NaLiHfF6 (space group P312) by DFT-LDA → calculated E_g (direct) 7.761 eV
chalcopyrite AgAlTe2, under 1.5 GPa by GGA-PBEsol → calculated E_g (direct) 1.201 eV [measured: AgAlTe2 (chalcopyrite, I-42d) at ambient pressure: band gap = 2.27 eV (direct)]
K2Na2PoTe (space group P4/nmm) by DD-RSH-CAM → calculated E_g (direct) 2.729 eV
C4H12CdI2N4Se4 (space group Fdd2) by GGA-PBEsol → calculated E_g (direct) 2.008 eV